Calculated properties

- Ta in Im-3m, interstitial C, most stable site, C next to 6 Ta: r2SCAN nearest C–Ta separation 2.05 Å, C offset from the nearest ideal Ta position 1.65 Å